r2SCAN-D4//ωB97X-D3(BJ) run on gas-phase reaction e + Hf(CF3)Cl3 → Hf(CF3)Cl2⁺ + Cl + 2e with rearrangement of the fragment ion (remark: not checked against measurements) finished: thermodynamic threshold (T = 0 K) = 11.11 eV
transition-state theory on HSE06-D3(BJ)//r2SCAN+rVV10 run on a-SiO2 (4.1 OH/nm²), tetrakis(dimethylamido)molybdenum adsorbed on a full inhibitor layer of (dimethylamino)trimethylsilane (bound by SiMe3(NMe2) + H* → SiC3H9* + C2H7N; 2.8 per nm²), less one molecule per cell,, 1.45 nm² cell (remark: not checked against measurements; one patch of a glass that a learned potential made; the slab has a lower form; with estimated vibrations) finished: Arrhenius activation energy of molecular desorption at 250 °C = 0.65 eV, log10 of the first-order rate constant for molecular desorption in s⁻¹ at 150 °C = 10.9, log10 of the first-order rate constant for molecular desorption in s⁻¹ at 250 °C = 12.4
LAK on r2SCAN geometries run on InGaZnO4 (R3m) with Ti on 6.25% of the Ga sites (7.7×10²⁰ cm⁻³), crystal with Ga and Zn in separate layers, periodic array of neutral dopants, at the undoped r2SCAN lattice, no spin-orbit coupling (remark: not checked against measurements) finished: VBM energy of the doped crystal relative to the pristine VBM, after alignment at the host cores = -0.035 eV, valence-band-edge spectral weight after doping = 96 %, Ti share of the VB edge = 0.2 %, CBM shift upon doping, with host-core alignment = 0.043 eV, spectral weight retained by the conduction band edge = 99 %, Ti character at the bottom of the conduction band = 0.4 %
HSE06-D3//r2SCAN+rVV10 run on dicobalt hexacarbonyl tert-butylacetylene adsorbed on hydroxylated anatase TiO2(001), with 4.7 terminal OH per nm², coverage 0.78 per nm², intact (remark: not checked against measurements; the real surface's reconstruction is left out) finished: binding energy to the surface (negative if bound) = -1.29 eV
PBEsol on r2SCAN geometries run on clean Si(100)-p(2×2) buckled-dimer surface after addition of 6.8 HCl per nm², recoil ejection of SiCl3 from the surface, kick along the outward normal to the group SiCl3 as a whole, which has 1 Si-Si bond to the surface and whose Si lies 1.03 Å below the highest atom, 1.18 nm² cell at 0 K (remark: the same calculation in r2SCAN missed its lab check on differences between elements' cohesive energies) finished: ΔE for removal of neutral SiCl3 to infinity (all atoms frozen) = 2.99 eV
DFT (LDA) run on o-ZrO2 (Pca2₁, polar), (011) film at -3% biaxial strain (remark: not checked against measurements) finished: orientationally averaged static dielectric constant, clamped cell = 24.3, out-of-plane static dielectric constant at fixed strain = 25.6, tr(ε_∞)/3 = 5.52, clamped static relative permittivity along a (long axis) = 19.7, b-axis static k value at fixed strain = 25.8, static dielectric tensor component ε_33 at fixed strain, with 3 along the polar axis c = 27.5
ωB97M-V//ωB97X-D3(BJ) run on gaseous CH2FCH2F, name: 1,2-difluoroethane (remark: the ion is at best metastable) finished: F 2p character of the added electron's orbital in the dissociated anion = 49 %, C 2p character of the added electron's orbital in the dissociated anion = 45 %, root-mean-square radius of the orbital occupied by the excess electron in the dissociated anion = 1.9 Å
r2SCAN+rVV10 run on Sr-doped m-HfO2 (P21/c), 3.12 cat% Sr, with 1.56% compensating O vacancies, clamped to the polar phase's (001) plane at 0% biaxial strain, in its own lowest orientation, one quasi-random Hf31SrO63 cell (remark: not checked against measurements) finished: theoretical energy gap (counting any defect levels) = 4.36 eV
binary-encounter-Bethe (BEB) theory on Hartree-Fock orbitals with an ωB97M-V threshold run on gaseous SiMeCl3, name: trichloro(methyl)silane (remark: not checked against measurements) finished: total electron ionization (EI) cross-section maximum = 14.4 Å², incident electron energy at maximum ionization cross section = 72 eV
r2SCAN+rVV10//rev-vdW-DF2 run on AlF3 adsorbed on the Ru(0001) surface (remark: the same calculation in rev-vdW-DF2 missed its lab check) finished: ΔE_ads (negative for stable adsorption) = -1.98 eV, formation energy E_f with respect to solid aluminum and gaseous HF and H2 = -5.77 eV
r2SCAN+rVV10 run on H adatom on a freestanding 2H-MoS2 monolayer finished: stable charge state at midgap Fermi level = 1 e
ωB97M-V//ωB97X-D3(BJ) run on F⁻ production by DEA to gas-phase NbO2F with NbO2 as the neutral fragment (remark: not checked against measurements) finished: thermodynamic threshold (T = 0 K) = 2.83 eV
DFT-PBEsol run on TaN (P-6m2, No. 187), randomly located tantalum vacancy defects (V_Ta), 11.8 per 100 lattice sites, or 24% of the Ta sites (remark: a cell changed shape, which a film might not allow) finished: calculated density = 12.2 g/cm³, relative volume difference from the pristine crystal with the same number of sites (uncertain by 0.5 percentage points or more) = -2.8 %
r2SCAN+rVV10//rev-vdW-DF2 run on solid Si4O4Cl8 (SMILES Cl[Si]1(Cl)O[Si](Cl)(Cl)O[Si](Cl)(Cl)O[Si](Cl)(Cl)O1), molecular crystal, space group P-1, 1 formula unit per primitive cell (remark: the same calculation in rev-vdW-DF2 missed its lab check on differences between like compounds; melting and decomposition are ignored; a very soft mode may overstate the entropy and pressure) finished: log10 vapour pressure (Pa) at 25 °C = -0.8, log10 vapour pressure (Pa) at 75 °C = 1.9, log10 vapour pressure (Pa) at 125 °C = 3.9, temperature for a sublimation pressure of 1 Torr = 354 K
rev-vdW-DF2//r2SCAN+rVV10 run on HfCl4 precursor or reactant on an unpassivated α-MoO3(010) surface, coverage 0.77 per nm², intact (remark: not checked against measurements) finished: binding energy to the surface (negative if bound) = -0.44 eV
DFT (r2SCAN) run on B20 CoSi (P213, No. 198), Co-site Li (remark: not checked against measurements) finished: trace of the relaxation volume tensor = 2.2 Å3, slope of the defect formation energy versus biaxial strain in the (001) plane (tensile positive) = -41 meV/%, slope of defect formation energy vs. axial tensile strain, uniaxial stress in the [100] direction = -15 meV/%